First-principles data

| compound | symmetry | case | method | remark | result |
|---|---|---|---|---|---|
| Au₄Zn₂Al | No. 139 | - | SCAN+rVV10 | - | density of states within about 0.2 eV of the Fermi energy 0.281 states/eV per atom |
| ordered Mg₀.₅Cd₀.₅ | No. 123 | - | DFT (PBEsol) | - | density of states within about 0.2 eV of the Fermi energy 0.334 states/eV per atom; Fermi velocity averaged over the Fermi surface 12.41 10⁵ m/s; modulus of rigidity (Hill average) 11.92 GPa; Young's modulus E in the Hill approximation 33.12 GPa; relative energy vs. the Pmma polymorph 12.14 meV per atom; Poisson's ratio (Voigt–Reuss–Hill average) 0.390 |
| Ti₅MoRh₄ | No. 123 | - | DFT-LDA | - | density of states within about 0.2 eV of the Fermi energy 0.897 states/eV per atom |
| CsCl-type PdIn | - | biaxial ε∥ = -1.5%, (111) plane | HSE06 hybrid DFT | - | density of states within about 0.2 eV of the Fermi energy 0.249 states/eV per atom; Fermi velocity averaged over the Fermi surface 14.29 10⁵ m/s; strain energy 2.976 meV per atom; average in-plane stress (tensile positive) -2.259 GPa |
| Sc₃CoZn₂ | No. 123 | - | r2SCAN meta-GGA | - | density of states within about 0.2 eV of the Fermi energy 0.562 states/eV per atom; near-EF spin polarization 8.01 %; highest spin moment of any atom 1.383 μB |
| Nb₂Ti₄Co₃ | No. 164 | - | r2SCAN meta-GGA | - | density of states within about 0.2 eV of the Fermi energy 0.857 states/eV per atom; near-EF spin polarization -21.54 %; highest spin moment of any atom 1.434 μB |
| SrCo₂SiGe | No. 107 | - | r2SCAN meta-GGA | - | density of states within about 0.2 eV of the Fermi energy 0.347 states/eV per atom |
| TiVGe | No. 189 | - | DFT (PBEsol) | - | density of states within about 0.2 eV of the Fermi energy 1.047 states/eV per atom; near-EF spin polarization 43.20 %; highest spin moment of any atom 0.552 μB |
| B2 rhodium aluminide | No. 221 | biaxial ε∥ = -0.75%, (001) plane | HSE06 hybrid DFT | - | density of states within about 0.2 eV of the Fermi energy 0.173 states/eV per atom; Fermi velocity averaged over the Fermi surface 8.270 10⁵ m/s |
| Hg₂PbBi₅ | No. 8 | - | HSE06 hybrid DFT | - | density of states within about 0.2 eV of the Fermi energy 0.396 states/eV per atom |
| TiNb₄C₄ | No. 87 | +2% [110] uniaxial strain | optB86b-vdW | - | density of states within about 0.2 eV of the Fermi energy 0.491 states/eV per atom |
| Mn₃Ta₅ | No. 123 | - | r2SCAN-L | - | density of states within about 0.2 eV of the Fermi energy 0.333 states/eV per atom |
| NbMo3Co3 | P-6m2 | -2.25% uniaxial strain along [11-20] | DFT (PBEsol) | - | density of states within about 0.2 eV of the Fermi energy 0.964 states/eV per atom; strain energy 7.640 meV per atom; uniaxial tensile stress (negative in compression) -8.701 GPa |
| Mn₃Co₄Al | No. 65 | - | r2SCAN meta-GGA | - | density of states within about 0.2 eV of the Fermi energy 0.571 states/eV per atom; near-EF spin polarization 74.72 %; highest spin moment of any atom 2.965 μB |
| MnOsSi₂ | No. 4 | under an applied pressure of 6 GPa | r2SCAN meta-GGA | - | density of states within about 0.2 eV of the Fermi energy 0.617 states/eV per atom; near-EF spin polarization 10.90 %; highest spin moment of any atom 2.079 μB |
| RuAl₅Cu₂ | No. 187 | - | GAM | - | density of states within about 0.2 eV of the Fermi energy 0.604 states/eV per atom |
| SrIn | No. 63 | - | r2SCAN+D3(BJ)-ATM | - | density of states within about 0.2 eV of the Fermi energy 0.469 states/eV per atom; Fermi velocity averaged over the Fermi surface 5.440 10⁵ m/s; relative energy vs. the R-3m polymorph -122.9 meV per atom |
| Sc₄AsSe₃ | No. 65 | +3% [010] uniaxial strain | HLE17 | - | density of states within about 0.2 eV of the Fermi energy 0.655 states/eV per atom |
| GdPdSn | P-62m | - | PBEsol+SOC | - | density of states within about 0.2 eV of the Fermi energy 0.392 states/eV per atom; highest spin moment of any atom 6.762 μB; highest atom-resolved orbital moment mL in absolute value 0.047 μB |
| ordered NdIn₀.₅Ga₀.₅ | No. 123 | - | PBEsol+SOC | doubtful | density of states within about 0.2 eV of the Fermi energy 2.769 states/eV per atom |
| Rh₇In | No. 225 | - | DFT-LDA | - | density of states within about 0.2 eV of the Fermi energy 1.071 states/eV per atom |
| Pd2Si | P63/mmc | at 15 GPa | TPSS | - | density of states within about 0.2 eV of the Fermi energy 0.408 states/eV per atom |
| ScCu₂GeP | No. 107 | - | HSE06 hybrid DFT | - | density of states within about 0.2 eV of the Fermi energy 0.422 states/eV per atom |
| Hf₃Sn | No. 221 | - | OFR2 | - | density of states within about 0.2 eV of the Fermi energy 0.915 states/eV per atom; Fermi velocity averaged over the Fermi surface 3.227 10⁵ m/s |